DFT results

WC gives a hafnium substitutional on yttrium (site 2 of 2) in monoclinic Y2ZnO4 (space group C2/m) (1 in 8) (remark: doubtful: it includes the strain energy of another functional's geometry) a ΔE_sub of 0.8 eV.